Calculated properties

Task: estimate the DFT (PBEsol) result for Ge-substituted rutile TiO2 (7 Ge_Ti per 8-f.u. cell) (one quasi-random realization, no residual stress) (remark: not checked against measurements).
Answer: E_form from 0.125 rutile-type TiO2 + 0.875 rutile-type GeO2 37.0 meV per formula unit